DFT results

Within r2SCAN + Kubo-Greenwood on PBEsol geometries, antisite disorder in TiAl in P4/mmm (long-range order parameter 0.90, where 1 is ordered and 0 random, atoms at rest, averaged over directions) (remark: not checked against measurements) is found to have a residual electrical resistivity of 80.1 μΩ-cm.

Within LDA on r2SCAN+rVV10 geometries, a free-standing (100) film of 6 cation layers cut from monoclinic (P21/c) Hf0.5Zr0.5O2 (Hf and Zr in alternate planes, at +1.5% biaxial strain, bare) (remark: not checked against measurements) is found to have a surface energy (mean of both faces, relative to the equally strained crystal) of 1.9 J/m², an excess energy over the strain-free bulk monoclinic polymorph (P21/c) of 583.9 meV per cation, a ΔE_bulk of the parent crystal at the same strain vs. the strain-free m-phase (P21/c) of 38.6 meV per cation and an absolute electrostatic potential energy difference between the vacuum regions on either side of the slab of 0.00 eV.

An O atom (bonded to 3 Ga; 3.46 Å from the defect) at an O vacancy holding two H (charge 0; as two H on metals; the missing O was bonded to 1 In, 1 Ga and 1 Zn; nearest metals Ga at 1.7 Å, Zn at 1.8 Å, In at 2.7 Å, Zn at 2.8 Å and In at 3.5 Å) in low-density amorphous structure of InGaZnO₄ at 5.24 grams per cubic centimetre was studied in HSE06 on r2SCAN geometries (remark: such values missed their lab check; a learned potential made the glass), where its electric quadrupole coupling constant C_Q of the O-17 nucleus equals 5.28 MHz.

D019 WIr₃ (at the r2SCAN equilibrium geometry) was studied in r2SCAN + SOC + Boltzmann transport with a constant mean free path (remark: not checked against measurements), where its orbital magnetoresistance with the field perpendicular to the current (three-axis average, field × mean free path = 100 T nm) equals 1.7 %, its orbital magnetoresistance with the field perpendicular to the current (three-axis average, field × mean free path = 1000 T nm) equals 42 %, its orbital Δρ∥/ρ0 averaged over three axes at Bℓ = 100 T·nm equals 0.21 % and its orbital Δρ∥/ρ0 averaged over three axes at Bℓ = 1000 T·nm equals 5.2 %.